DFT results

Q: What does r²SCAN on r²SCAN+rVV10 geometries give for intact adsorbed C2H4 on fluorinated monoclinic HfO₂(001) surface with 7.6 bridging F atoms per nm² (at a coverage of 0.95/nm²) (remark: one of several forms of this termination; the surface is metastable, as it has a lower form)?
A: The vacuum-level shift upon adsorption (vs. the adsorbate-free surface) is -0.45 eV.

Q: What does r²SCAN on r²SCAN+rVV10 geometries give for intact adsorbed HfCl4 on low-cristobalite SiO₂(101) covered with NH₂ at an areal density of 4.9 nm⁻² (at a coverage of 0.61/nm²) (remark: one of several forms of this termination; the surface is metastable, as it has a lower form)?
A: The vacuum-level shift upon adsorption (vs. the adsorbate-free surface) is 1.17 eV.